| Formula | Space group | Functional | Formation energy from the elements [eV per atom] |
|---|---|---|---|
| BaN2Si | Cmce, No. 64 | PET-MAD-S 1.6 (machine-learned potential) | -1.41 |